Simulation summary

Task: estimate the hybrid DFT (HSE06) result for monoclinic Cu5 Ge1 O4 in No. 14.
Answer: calculated E$_g$ 1.59 eV

Q: What does DFT (r2SCAN) give for tetragonal Ba1 Fe1 Ho2 S5 (101) in No. 140 (remark: perhaps lowered by a distortion)?
A: The γ$_{surf}$ is 0.63 J/m^2.